First-principles data

DFT (r2SCAN) predicts that the 36 Ga atoms in amorphous In-Ga-Zn oxide (In:Ga:Zn = 1:3:2) (defect-free, quenched sample 5) (remark: not checked against measurements; a learned potential made the glass) has a standard deviation over atoms of the initial-state Ga 1s shift of 0.29 eV, a lowest initial-state Ga 1s binding-energy shift (relative to their mean) of -0.78 eV and a highest initial-state Ga 1s binding-energy shift (relative to their mean) of 0.58 eV.
DFT (r2SCAN) predicts that the 24 Ga atoms in a-InGaZnO4 at a low density of 5.24 g/cm³ (pristine, quenched model 8) (remark: not checked against measurements; a learned potential made the glass) has a standard deviation over atoms of the initial-state Ga 1s shift of 0.20 eV, a lowest initial-state Ga 1s binding-energy shift (relative to their mean) of -0.39 eV and a highest initial-state Ga 1s binding-energy shift (relative to their mean) of 0.31 eV.
DFT (r2SCAN) predicts that the 48 Ga atoms in In-Ga-Zn oxide (amorphous, 1:4:1 metal atomic ratio) (pristine, quenched model 1) (remark: not checked against measurements; a learned potential made the glass) has a standard deviation over atoms of the initial-state Ga 1s shift of 0.27 eV, a lowest initial-state Ga 1s binding-energy shift (relative to their mean) of -0.52 eV and a highest initial-state Ga 1s binding-energy shift (relative to their mean) of 0.70 eV.
DFT (r2SCAN) gives the 12 Ga atoms in In-Ga-Zn oxide (amorphous, 2:1:3 metal atomic ratio) (pristine, quenched model 1) (remark: not checked against measurements; a learned potential made the glass) a standard deviation over atoms of the initial-state Ga 1s shift of 0.14 eV, a lowest initial-state Ga 1s binding-energy shift (relative to their mean) of -0.18 eV and a highest initial-state Ga 1s binding-energy shift (relative to their mean) of 0.26 eV.
DFT (r2SCAN) gives the 16 Ga atoms in amorphous In-Ga-Zn oxide (In:Ga:Zn = 4:2:3) (defect-free, quenched sample 2) (remark: not checked against measurements; a learned potential made the glass) a standard deviation over atoms of the initial-state Ga 1s shift of 0.25 eV, a lowest initial-state Ga 1s binding-energy shift (relative to their mean) of -0.53 eV and a highest initial-state Ga 1s binding-energy shift (relative to their mean) of 0.35 eV.
DFT (r2SCAN) gives the 18 Ga atoms in In-Ga-Zn oxide (amorphous, 1:1:2 metal atomic ratio) (pristine, quenched model 5) (remark: not checked against measurements; a learned potential made the glass) a standard deviation over atoms of the initial-state Ga 1s shift of 0.22 eV, a lowest initial-state Ga 1s binding-energy shift (relative to their mean) of -0.39 eV and a highest initial-state Ga 1s binding-energy shift (relative to their mean) of 0.42 eV.
DFT (r2SCAN) predicts that the 28 Ga atoms in In-Ga-Zn oxide (amorphous, 2:2:1 metal atomic ratio) (pristine, quenched model 3) (remark: not checked against measurements; a learned potential made the glass) has a standard deviation over atoms of the initial-state Ga 1s shift of 0.18 eV, a lowest initial-state Ga 1s binding-energy shift (relative to their mean) of -0.24 eV and a highest initial-state Ga 1s binding-energy shift (relative to their mean) of 0.49 eV.
DFT (r2SCAN) predicts that the 12 Ga atoms in amorphous ternary oxide containing gallium and zinc in a mole ratio of 1 to 5 (pristine, quenched model 1) (remark: not checked against measurements; a learned potential made the glass) has a standard deviation over atoms of the initial-state Ga 1s shift of 0.29 eV, a lowest initial-state Ga 1s binding-energy shift (relative to their mean) of -0.53 eV and a highest initial-state Ga 1s binding-energy shift (relative to their mean) of 0.54 eV.